Calculated properties

compound  theory  remark  transition-state energy relative to the isolated atom, for passage through the sheet [eV]  energy at the top of the pass-through path measured from the adatom state on the pristine monolayer [eV]
one Ru adatom on free-standing monolayer h-BN with a four-atom hole (one N and its three neighbours) whose 6 rim atoms each carry one H  RPBE on r2SCAN+rVV10 geometries  the same calculation in r2SCAN+rVV10 missed its lab check  0.35  0.69